First-principles data

Formula & Theory & Density ρ [g/cm3] & Energy relative to competing phases [meV/atom] & Cohesive energy E$_{c}$ [eV/atom] & N(E$_{F}$) [per eV per atom] \\
\hline
ZrAl3-type MnPd$_{3}$ & r2SCAN & 10.46 & -4 & 4.25 & 0.77 \\